Calculated properties

monoclinic Cl<sub>4</sub>H<sub>2</sub>Si<sub>2</sub> [P2<sub>1</sub>/c] | PBEsol+D3 (remark: doubtful) | electron band mass 1.30 m₀
monoclinic C<sub>4</sub>H<sub>5</sub>ClN<sub>2</sub>O<sub>4</sub> [P2<sub>1</sub>/c], at 6 gigapascals | r²SCAN+rVV10 | electron band mass 2.16 m₀